DFT results

YCuS2 (P2/m) | DFT (r2SCAN) | splitting of the top two valence bands 0.00 eV